DFT results

With DFT (r2SCAN), we obtain for trigonal Mg-Pd-Sn compound Mg<sub>3</sub>Pd<sub>4</sub>Sn<sub>2</sub> [No. 164] a V/N of 17.1 Å³ per atom.

With DFT (r2SCAN), we obtain for Ca3AuGe3 [C2/m] a V/N of 23.2 Å³ per atom.